At the r2SCAN+rVV10 level, the reaction C4H11N* → C4H8 + H2N* + H* at a full inhibitor layer of butylamine (bound by BuNH2 → C4H11N*; 1.7 per nm²) on a-Si<sub>3</sub>N<sub>4</sub> with 4.3 NH<sub>2</sub>/nm² and 4.3 NH/nm² (cell footprint 1.16 nm²) (remark: its edge-sharing tetrahedra may be unusually reactive; one patch of a glass that a learned potential made; other bonds change too; the slab has a lower form) shows a length of the new H-N bond in the product of 1.01 Å.